Simulation summary

HSE06 gives wurtzite Al$_{0.67}$Sc$_{0.33}$N alloyed with Zn and Ti at 4.17% and 4.17% of the cation sites, respectively (0 GPa, Al$_{28}$Sc$_{16}$Ti$_2$Zn$_2$N$_{48}$ quasirandom supercell, single configuration, one polar domain) (remark: not checked against measurements) a 33 component of the piezoelectric stress tensor e of 2.68 C/m2, a 31 component of the piezoelectric stress tensor e of -0.67 C/m2, a 15 component of the piezoelectric stress tensor e of -0.21 C/m2 and an e31,f of -2.53 C/m2.

HSE06 predicts that an Al atom (bonded to 4 O at 1.72 to 1.88 Å; 3.9 Å from the defect's centre; 4.7 Å into the amorphous Al2O3 from the interface) at interstitial H (charge +1; 5.1 Å into the amorphous Al2O3 from the interface) in a stack of amorphous Al$_2$O$_3$ on an amorphous SiO$_2$ substrate (remark: one small model of the interface; includes a wider rearrangement of the stack) has a q_Al (IAO, ground state) of 1.38 e.